Calculations on the third transition state in the aqueous cleavage of the Si-O bond of Si(OSiH3)2(OH)-OSiH3 (a cluster model of SiO2) by water (3 further explicit waters, in pure water, associative path; at this point: H transfer) with B3LYP-D4/C-PCM yield a Si–O distance to the leaving group of 1.854 Å and an imaginary frequency (absolute value) of 549 cm-1.
Calculations on the TS1 structure for attack of HCl on Si(OH)F2-OSiH3 (a molecular model of SiO2) leading to Si–O cleavage in water (3 further explicit waters, etchant at 1 mol/L, its parts already together, associative path; at this point: Si-Cl forms) with B3LYP-D4/C-PCM yield a Si–O distance to the leaving group of 1.631 Å, an imaginary frequency (absolute value) of 65 cm-1, a length of the forming Si–Cl bond of 2.591 Å and an angle between the forming bond and the leaving-group bond of 87 degrees.